Calculated properties

crystal, functional, remark, "ΔE_sub (W from W(s), Ir to Ir(s)) [eV]", energy of segregation from the corresponding site 3.8 Å deep to this site (negative if favorable) [eV]
Ir(100) with one top-layer Ir atom replaced by W, rev-vdW-DF2, "this method missed its lab check on pure metals; the real surface reconstructs, unlike this one", -0.29, 0.66